Calculated properties

We ran r2SCAN meta-GGA on Zn at the Σ13 (510)[001] symmetric tilt grain boundary in fcc Cu (one solute atom per 0.98 nm²) (remark: this method missed its lab check) and found that its impurity segregation energy from substitutional solution in bulk copper, energetically most favourable site (negative if bound) is -0.21 eV.